| Formula | Space group | System | Method | Remark | Result |
|---|---|---|---|---|---|
| monoclinic MoAl₅ | C2/c, monoclinic | Mn_Al (next to 9 Al and 3 Mo), substituted fraction x = 1/30 | DFT-PBEsol | - | mean density of states in a window of roughly ±0.4 eV centred on EF 0.280 states/eV per atom; spin polarization around the Fermi energy -7.06 %; total spin magnetic moment of the cell 3.687 Bohr magnetons; maximum local spin moment 3.033 Bohr magnetons |
| CuFeCoSn2 | Pmma | - | AM05 | doubtful: it includes the strain energy of another functional's geometry | formation energy per atom -0.08 eV atom⁻¹ |
| tetragonal SrLaRu₂Ge₂ | P4mm, tetragonal | - | v2-sregTM | - | mean density of states in a window of roughly ±0.4 eV centred on EF 0.648 states/eV per atom |
| rhombohedral Cd₄HgZnTe₆ | R3, rhombohedral | Te_Cd[0] (site 1 of 2), 24-atom supercell | DFT-HSE06 | - | calculated largest spacing between adjacent energy levels near the Fermi level 0.953 eV; calculated energy separation between the highest filled and lowest empty states 0.953 eV |
| hexagonal Mg₃Y₃CuGe₂ | P6̄2m, hexagonal | - | DFT (LDA) | - | mean density of states in a window of roughly ±0.4 eV centred on EF 0.374 states/eV per atom |
| SrLaAgSTe2 | Cmcm | (010) surface, 7.2 Å film | BEEF-vdW | - | ionization energy 4.45 eV |
| monoclinic CuSnBiTe₃ (110) surface | P2₁/m, monoclinic | film thickness 7.7 Å | DFT-HSE06 | - | electron affinity χ 3.83 eV |
| trigonal Ta₂MoSi₂C₅ | P3m1, trigonal | Ta_Mo[0], 40-atom supercell | HISS | - | mean density of states in a window of roughly ±0.4 eV centred on EF 0.294 states/eV per atom |